Simulation summary

compound, symmetry, case, method, remark, result
Ga2AlAsSb2, Cm, "magnesium substitutional on aluminum (Mg_Al), 1-in-6 replacement", GGA-PBEsol, doubtful, substitutional energy 0.30 eV
KCdCl3, Imma, "gallium substitutional on cadmium (Ga_Cd), 1-in-6 replacement", GGA-PBEsol, -, unit-cell parameter a 7.190 Å; cell length b 10.07 Å; lattice parameter c 7.233 Å; average nearest-neighbor distance at the 6-coordinate dopant site 2.504 Å; relative change in mean atomic volume -0.533 %